First-principles data

- tantalum disilicide (P6₂22), interstitial carbon diffusion, highest-lying saddle-point configuration for carbon migration in the [001] direction, with 1 Si and 1 Ta beside the migrating atom: r2SCAN minimum C-Si distance 1.74 Å, minimum C-Ta distance 1.92 Å, separation of the carbon atom from the closest ideal C-neighboring silicon lattice site 1.13 Å, carbon hopping distance 1.57 Å
- interstitial C at the (101) twin boundary in C54 TiSi2, 1.24 solute atoms per nm², with a the shortest axis and c the longest: r2SCAN minimum C-Si distance 1.85 Å, minimum C-Ti distance 2.07 Å, C solute Bader net charge -2.78 e, dilation normal to the GB plane relative to the clean GB 0.08 Å